{"formula": "monoclinic GeCO4", "sg": "C2", "xc": "MACE-MPA-0+D3(BJ) (machine-learned potential)", "lowest optical phonon at the zone centre (negative if imaginary) [cm⁻¹]": -35.45}
{"formula": "hexagonal ordered Sn0.5Si0.5C", "sg": "P63mc", "case": "-2.4% biaxial strain in the (0001) plane", "xc": "DFT-r2SCAN", "lowest optical phonon at the zone centre (negative if imaginary) [cm⁻¹]": 85.43}